DFT results

## C3Ta2Zr [P-3m1, No. 164]
rev-vdW-DF2 results
calculated energy band gap: 0.00 eV

## MnNiO6Ti2 [R3, No. 146], [11-20]–[0001] shear strain: +3.38%
GGA-PBEsol results
calculated energy band gap: 0.23 eV

## Cu2NiSe3 [P-6m2], at 1.5 GPa
rVV10 results
calculated energy band gap: 0.00 eV

## InGaAl2N4 [Cm], +1.6% biaxial strain in the (001) plane
HSE06@PBE results
calculated energy band gap: 2.85 eV